Computed values

Compound; System; Theory; Remark; Result
gaseous Ge(O)Me; name: methyloxogermanium; ωB97M-V//ωB97X-D3(BJ); not checked against measurements; "adiabatic IE 8.04 eV; E(neutral) − E(anion) with both at the neutral equilibrium geometry 1.84 eV; AEA 2.09 eV; vertical detachment energy (VDE) of the anion 2.15 eV"
gaseous GeH(GeH3); name: (germyl)hydridogermanium; r2SCAN-D4//ωB97X-D3(BJ); not checked against measurements; "adiabatic IE 8.14 eV; E(neutral) − E(anion) with both at the neutral equilibrium geometry 1.66 eV; AEA 1.80 eV; vertical detachment energy (VDE) of the anion 1.84 eV"
gaseous AlCl2(NHtBu); name: (tert-butylamido)dichloroaluminium; B2GP-PLYP-D3(BJ)//ωB97X-D3(BJ); not checked against measurements; "adiabatic IE 8.66 eV; AEA 0.65 eV; vertical detachment energy (VDE) of the anion 1.97 eV"
gaseous MoCl4(OEt); name: tetrachloro(ethoxo)molybdenum; PBE0-D3(BJ)//ωB97X-D3(BJ); "not checked against measurements; the ion is at best metastable"; adiabatic IE 8.48 eV
gaseous FeOF2; name: difluorooxoiron; r2SCAN-D4//ωB97X-D3(BJ); "not checked against measurements; a ground state's spin is unsure"; adiabatic IE 11.23 eV
gaseous Sn(SMe)3; name: tris(methanethiolato)tin; ωB97M-V//ωB97X-D3(BJ); not checked against measurements; adiabatic IE 6.56 eV
gaseous InH2(PMe3); name: dihydrido(trimethylphosphine)indium; ωB97M-V//ωB97X-D3(BJ); not checked against measurements; adiabatic IE 5.22 eV
gaseous TiCl4(PH3); name: tetrachloro(phosphine)titanium; ωB97M-V//ωB97X-D3(BJ); "not checked against measurements; DFT may falsely share the charge between the ion's pieces"; adiabatic IP (cation fragments into a weakly bound complex) 9.32 eV
gaseous CH3C(O)OCH2; -; ωB97M-V//ωB97X-D3(BJ); "not checked against measurements; a structure keeps a stray imaginary mode"; adiabatic IE 7.15 eV
gaseous InH3(SMe2); name: (dimethyl sulfide)trihydridoindium; B2GP-PLYP-D3(BJ)//ωB97X-D3(BJ); "not checked against measurements; DFT may falsely share the charge between the ion's pieces"; adiabatic IP (cation fragments into a weakly bound complex) 8.20 eV
gaseous NiI2; name: nickel diiodide; PBE0-D3(BJ)//ωB97X-D3(BJ); "not checked against measurements; the ion may have a lower form"; AIE (cation rearranges) 9.60 eV
gaseous Zr(SiH3)(OMe)2; name: dimethoxo(silyl)zirconium; ωB97M-V//ωB97X-D3(BJ); not checked against measurements; adiabatic IE 6.13 eV
gaseous Te(SMe); name: (methanethiolato)tellurium; ωB97M-V//ωB97X-D3(BJ); "not checked against measurements; a ground state's spin is unsure"; adiabatic IE 8.21 eV
gaseous RuF6; name: ruthenium hexafluoride; B2GP-PLYP-D3(BJ)//ωB97X-D3(BJ); "not checked against measurements; a ground state's spin is unsure; the ion may have a lower form"; adiabatic IE 13.81 eV
gaseous ScF3; name: scandium trifluoride; CCSD(T)//ωB97X-D3(BJ); -; adiabatic IE 13.32 eV
gaseous Sn(CH2SiMe3)Cl3; name: trichloro(trimethylsilylmethyl)tin; PBE0-D3(BJ)//ωB97X-D3(BJ); "not checked against measurements; the ion is at best metastable"; adiabatic IE 9.39 eV